DFT-PBE run on LaCu2Sn2 [P4/nmm] (remark: doubtful) finished: D(E) averaged from about 0.2 eV below to about 0.2 eV above EF = 0.357 states/eV per atom
DFT (LDA) run on InN [F-43m], (110) surface, 8.9 Å film finished: VBM depth below vacuum = 5.55 eV
DFT-PBEsol run on orthorhombic Ta₂VSi₆ (tantalum vanadium silicide) [C222, orthorhombic], (001) slab, 19.4 Å thick film finished: average nearest-neighbor distance = 2.520 Å, separation of the film's two opposite outermost atomic planes = 17.32 Å, minimum nearest-neighbour distance = 2.484 Å
DFT-r2SCAN run on monoclinic In₅Al₃Te₈ (indium aluminum telluride) [C2, monoclinic] finished: mass per unit volume = 5.426 g/cm3, average nearest-neighbor distance = 2.774 Å, unit-cell edge length a = 12.07 Å, lattice constant b = 7.011 Å, c-axis length = 12.12 Å, lattice angle β of the conventional cell = 90.10 °
MACE-MPA-0 (machine-learned potential) run on orthorhombic WMoTe₄ (tungsten molybdenum telluride) [Pmn2₁, orthorhombic], 2D form, 1 monolayer (remark: doubtful: it includes the strain energy of another functional's geometry) finished: energy of cleavage = -0.06 J m-2
PET-MAD-S 1.6+D3(BJ) (machine-learned potential) run on monoclinic ZrSnS₄ (zirconium tin sulfide) [P2/m, monoclinic] (remark: without LO-TO splitting) finished: ω_max(Γ) = 346 cm-1
DFT-PBE run on orthorhombic TiW₂TaSi₄ (titanium tungsten tantalum silicide) [Pmm2, orthorhombic], substitutional Zn impurity at the Si site (Zn_Si) (next to 6 Si, 2 Ta, 1 Ti and 3 W), Zn doping level: 6.25% finished: unit-cell edge length a = 2.995 Å, lattice constant b = 7.870 Å, c-axis length = 5.179 Å, mean dopant–neighbour distance over the 12 closest atoms = 2.804 Å, volumetric strain based on volume per atom = 0.067 %
DFT-r2SCAN run on orthorhombic W-Mo compound WMo₃ (010) [Immm, orthorhombic], 6.7 Å thick film finished: E_vac − EF = 4.75 eV